Calculated properties

Crystal, System, Method, Remark, In 1s XPS binding energy shift (initial-state approximation) referenced to the mean of all In sites in the defect-free film [eV], "Initial-state contribution to the In 1s binding energy shift, referenced to the same atom with no defect present [eV]"
low-density amorphous structure of InGaZnO4 at 5.24 grams per cubic centimetre, "In atom (bonded to 6 O; to 5 O without the defect; 3.69 Å from the defect) at interstitial H (charge -1; as a hydroxyl; nearest metals Ga at 2.5 Å, In at 2.6 Å, In at 2.8 Å, In at 2.8 Å and In at 3.1 Å)", r2SCAN, "not checked against measurements; a learned potential made the glass; metals trap two of the electrons, and in HSE06 such forms are almost never as stable as charge +1; without the cell's charged background, about 0.2 eV higher per unit of positive charge; with the core hole its sign may differ", 0.28, 0.09
a-In–Ga–Zn–O with cation ratio In:Ga:Zn = 4:1:1, "In atom (with a share of the trapped electrons; neighbours O at 2.07, 2.10, 2.30 and 2.43 Å; nearest metal Ga at 2.80 Å; 1.67 Å from the defect) at an O vacancy (charge 0; the missing O was bonded to 1 In, 1 Ga and 2 Zn; nearest metals Ga at 1.6 Å, In at 1.7 Å, Zn at 2.4 Å, Zn at 2.5 Å and Zn at 3.5 Å)", r2SCAN, not checked against measurements; a learned potential made the glass; with the core hole its sign may differ, 0.22, 0.62
a-In–Ga–Zn–O with cation ratio In:Ga:Zn = 3:1:2, "In atom (bonded to 6 O; to 5 O without the defect; 3.77 Å from the defect) at interstitial H (charge +1; as a hydroxyl; nearest metals In at 2.6 Å, In at 2.7 Å, Ga at 2.9 Å, In at 3.0 Å and Ga at 3.1 Å)", r2SCAN, "not checked against measurements; a learned potential made the glass; without the cell's charged background, about 0.2 eV higher per unit of positive charge; with the core hole its sign may differ", 0.26, -0.05
amorphous In-Zn-O with In:Zn = 5:1, "In atom (bonded to 6 O; 2.57 Å from the defect) at an O vacancy holding two H (charge +2; as one H on metal and a hydroxyl; the missing O was bonded to 3 In; nearest metals In at 2.1 Å, In at 2.1 Å, In at 2.3 Å, In at 3.4 Å and In at 3.6 Å)", r2SCAN, "not checked against measurements; a learned potential made the glass; includes a lasting rearrangement of the glass; without the cell's charged background, about 0.2 eV higher per unit of positive charge; with the core hole its sign may differ", -0.42, -0.04
amorphous In2O3, "In atom (bonded to 5 O; 3.99 Å from the defect) at an O vacancy holding one H (charge -1; as H on metal; the missing O was bonded to 3 In; nearest metals In at 1.4 Å, In at 1.9 Å, In at 2.3 Å, In at 3.1 Å and In at 3.8 Å)", r2SCAN, "not checked against measurements; a learned potential made the glass; metals trap two of the electrons, and in HSE06 such forms are almost never as stable as charge +1; without the cell's charged background, about 0.2 eV higher per unit of positive charge; with the core hole its sign may differ", -0.05, 0.03
a-In–Ga–Zn–O with cation ratio In:Ga:Zn = 5:1:6, "In atom (bonded to 6 O; 2.63 Å from the defect) at interstitial H (charge +1; as a hydroxyl; nearest metals Zn at 2.6 Å, Zn at 2.6 Å, In at 2.6 Å, Zn at 2.8 Å and Zn at 2.8 Å)", r2SCAN, "not checked against measurements; a learned potential made the glass; includes a lasting rearrangement of the glass; without the cell's charged background, about 0.2 eV higher per unit of positive charge; with the core hole its sign may differ", 0.01, -0.02
amorphous In-Ga oxide (In:Ga = 2:1), "In atom (bonded to 6 O; 3.25 Å from the defect) at an O vacancy (charge 0; the missing O was bonded to 1 In and 2 Ga; nearest metals Ga at 2.0 Å, In at 2.1 Å, Ga at 2.3 Å, In at 2.4 Å and In at 3.2 Å)", r2SCAN, not checked against measurements; a learned potential made the glass; with the core hole its sign may differ, 0.58, 0.01
a-In–Ga–Zn–O with cation ratio In:Ga:Zn = 3:1:1, "In atom (neighbours O at 2.02, 2.03, 2.09 and 2.16 Å; nearest metal In at 3.23 Å; 2.1 Å from the defect) at an O vacancy (charge +2; the missing O was bonded to 3 In; nearest metals In at 2.1 Å, In at 2.2 Å, In at 2.3 Å, In at 3.2 Å and In at 3.3 Å)", r2SCAN, "not checked against measurements; a learned potential made the glass; without the cell's charged background, about 0.2 eV higher per unit of positive charge; with the core hole its sign may differ", 0.51, 0.83
a-In–Ga–Zn–O with cation ratio In:Ga:Zn = 10:1:1, "In atom (bonded to 6 O; 2.75 Å from the defect) at interstitial H (charge +1; as a hydroxyl; nearest metals In at 2.5 Å, In at 2.7 Å, Ga at 2.7 Å, In at 2.8 Å and In at 2.9 Å)", r2SCAN, "not checked against measurements; a learned potential made the glass; includes a lasting rearrangement of the glass; without the cell's charged background, about 0.2 eV higher per unit of positive charge; with the core hole its sign may differ", -0.10, 0.29
a-In–Ga–Zn–O with cation ratio In:Ga:Zn = 4:2:3, "In atom (bonded to 5 O; 3.08 Å from the defect) at interstitial H (charge +1; as a hydroxyl; nearest metals In at 2.6 Å, In at 2.6 Å, In at 2.7 Å, Ga at 2.8 Å and In at 3.0 Å)", r2SCAN, "not checked against measurements; a learned potential made the glass; without the cell's charged background, about 0.2 eV higher per unit of positive charge; with the core hole its sign may differ", 0.13, 0.13
amorphous In-Ga-Zn oxide (In:Ga:Zn = 3:2:1), "In atom (bonded to 5 O; 3.69 Å from the defect) at interstitial H (charge -1; as H on metal; nearest metals Ga at 1.6 Å, In at 2.5 Å, In at 2.7 Å, Ga at 3.2 Å and Ga at 3.3 Å)", r2SCAN, "not checked against measurements; a learned potential made the glass; usually not the lowest form at this charge; includes a lasting rearrangement of the glass; without the cell's charged background, about 0.2 eV higher per unit of positive charge; with the core hole its sign may differ", 0.37, 0.07
a-In–Ga–Zn–O with cation ratio In:Ga:Zn = 2:1:1, "In atom (bonded to 5 O; to 6 O without the defect; 2.39 Å from the defect) at an O vacancy (charge 0; the missing O was bonded to 2 In, 1 Ga and 1 Zn; nearest metals Zn at 1.4 Å, In at 2.3 Å, In at 2.4 Å, Ga at 2.4 Å and Zn at 3.5 Å)", r2SCAN, not checked against measurements; a learned potential made the glass; it may ionize in a larger cell; with the core hole its sign may differ, 0.14, 0.42
a-In–Ga–Zn–O with cation ratio In:Ga:Zn = 5:1:3, "In atom (bonded to 6 O; 2.71 Å from the defect) at interstitial H (charge +1; as a hydroxyl; nearest metals In at 2.5 Å, In at 2.6 Å, In at 2.7 Å, In at 2.7 Å and In at 3.0 Å)", r2SCAN, "not checked against measurements; a learned potential made the glass; without the cell's charged background, about 0.2 eV higher per unit of positive charge; with the core hole its sign may differ", 0.22, 0.18
a-In–Ga–Zn–O with cation ratio In:Ga:Zn = 1:2:1, "In atom (bonded to 6 O; 3.99 Å from the defect) at interstitial H (charge -1; as H on metal; nearest metals Zn at 1.7 Å, In at 2.0 Å, In at 2.6 Å, Zn at 3.0 Å and Ga at 3.1 Å)", r2SCAN, "not checked against measurements; a learned potential made the glass; usually not the lowest form at this charge; without the cell's charged background, about 0.2 eV higher per unit of positive charge; with the core hole its sign may differ", -0.02, -0.08
amorphous In-Zn-O with In:Zn = 2:1, "In atom (neighbours O at 2.09, 2.11, 2.13 and 2.58 Å; H at 1.88 Å; nearest metal In at 3.37 Å; 1.88 Å from the defect) at an O vacancy holding one H (charge +1; as H on metal; the missing O was bonded to 3 In; nearest metals In at 2.0 Å, In at 2.1 Å, In at 2.8 Å, In at 3.3 Å and In at 3.7 Å)", r2SCAN, "not checked against measurements; a learned potential made the glass; without the cell's charged background, about 0.2 eV higher per unit of positive charge; with the core hole its sign may differ", 0.78, 0.53
a-In–Ga–Zn–O with cation ratio In:Ga:Zn = 1:4:1, "In atom (with a share of the trapped electrons; neighbours O at 2.09, 2.14, 2.24, 2.31 and 2.59 Å; nearest metal In at 2.82 Å; 3.92 Å from the defect) at interstitial H (charge -1; as a hydroxyl; nearest metals Ga at 2.4 Å, Ga at 2.5 Å, In at 2.6 Å, Ga at 2.7 Å and In at 2.9 Å)", r2SCAN, "not checked against measurements; a learned potential made the glass; metals trap two of the electrons, and in HSE06 such forms are almost never as stable as charge +1; includes a lasting rearrangement of the glass; without the cell's charged background, about 0.2 eV higher per unit of positive charge; with the core hole its sign may differ", 0.03, 0.09
amorphous In-Ga oxide (In:Ga = 3:1), "In atom (bonded to 6 O; 3.90 Å from the defect) at interstitial H (charge +1; as a hydroxyl; nearest metals In at 2.6 Å, In at 2.7 Å, In at 2.8 Å, In at 2.9 Å and In at 3.0 Å)", r2SCAN, "not checked against measurements; a learned potential made the glass; includes a lasting rearrangement of the glass; without the cell's charged background, about 0.2 eV higher per unit of positive charge; with the core hole its sign may differ", 0.17, 0.08
amorphous In-Ga-Zn oxide (In:Ga:Zn = 2:2:1), "In atom (bonded to 6 O; to 5 O without the defect; 2.89 Å from the defect) at interstitial H (charge -1; as a hydroxyl; nearest metals Zn at 2.3 Å, Ga at 2.4 Å, Ga at 2.4 Å, In at 2.8 Å and In at 2.9 Å)", r2SCAN, "not checked against measurements; a learned potential made the glass; it may ionize in a larger cell; metals trap two of the electrons, and in HSE06 such forms are almost never as stable as charge +1; without the cell's charged background, about 0.2 eV higher per unit of positive charge; with the core hole its sign may differ", -0.22, -0.40
amorphous In-Zn-O with In:Zn = 1:1, "In atom (bonded to 5 O; to 6 O without the defect; 2.24 Å from the defect) at an O vacancy (charge 0; the missing O was bonded to 4 In; nearest metals In at 1.9 Å, In at 2.1 Å, In at 2.2 Å, In at 2.4 Å and Zn at 3.5 Å)", r2SCAN, not checked against measurements; a learned potential made the glass; it may ionize in a larger cell; with the core hole its sign may differ, 0.36, 0.16